When TaMnFe (Imma, No. 74) is calculated with LDA, the density of electronic states g(E) within roughly 0.4 eV on either side of the Fermi level is 1.416 states/eV per atom.
When TaNbCo3Ru (P2/m) (1 + 1 superlattice) is calculated with mBEEF, the density of electronic states g(E) within roughly 0.4 eV on either side of the Fermi level is 0.904 states/eV per atom, the spin polarisation in the vicinity of the Fermi level is 1.67 % and the maximum site-projected spin moment is 1.453 Bohr magnetons.
We ran PBEsol+SOC on C15 NbCo2 (Fd-3m) and found that its density of electronic states g(E) within roughly 0.4 eV on either side of the Fermi level is 1.542 states/eV per atom.
When Ta2RhAuCo2Cd2 (P-4m2, No. 115) (superlattice with a 2 + 2 repeat) is calculated with GGA-PBEsol, the density of electronic states g(E) within roughly 0.4 eV on either side of the Fermi level is 0.618 states/eV per atom, the spin polarisation in the vicinity of the Fermi level is 0.93 % and the maximum site-projected spin moment is 1.044 Bohr magnetons.
When Ni3Bi (Pm-3m, No. 221) is calculated with GGA-PBEsol, the density of electronic states g(E) within roughly 0.4 eV on either side of the Fermi level is 0.839 states/eV per atom.
We ran WC on TaPt2Ni (I4/mmm, No. 139) and found that its density of electronic states g(E) within roughly 0.4 eV on either side of the Fermi level is 0.493 states/eV per atom.
We ran r²SCAN on Pd4Ag2ZnHg (P4/mmm) (1 + 1 superlattice) and found that its density of electronic states g(E) within roughly 0.4 eV on either side of the Fermi level is 0.248 states/eV per atom.
When YSiGe (I-4m2, No. 119) (superlattice with a 1 + 1 repeat) is calculated with mBEEF, the density of electronic states g(E) within roughly 0.4 eV on either side of the Fermi level is 0.346 states/eV per atom.
When La2CuAuIn2Ga4 (Pmm2, No. 25) (superlattice with a 2 + 2 repeat) is calculated with GGA-PBEsol, the density of electronic states g(E) within roughly 0.4 eV on either side of the Fermi level is 0.309 states/eV per atom.
When Nb6GeSb (Pm-3, No. 200) (superlattice with a 1 + 1 repeat) is calculated with MS-B86bl, the density of electronic states g(E) within roughly 0.4 eV on either side of the Fermi level is 0.970 states/eV per atom.
When LaRu2AsSi (I4mm) is calculated with vdW-DF3-opt1, the density of electronic states g(E) within roughly 0.4 eV on either side of the Fermi level is 0.444 states/eV per atom.
When Ta5Nb5Ru2 (P2/c, No. 13) (superlattice with a 2 + 2 repeat) is calculated with GGA-PBEsol, the density of electronic states g(E) within roughly 0.4 eV on either side of the Fermi level is 0.719 states/eV per atom.